DFT results

Li3InGa (space group No. 160); DFT-PBEsol; DOS near EF (about ±0.4 eV) 0.193 states/eV per atom
NiSnBr6 (space group No. 146); HSEsol; net spin moment 0.25 μ_B/atom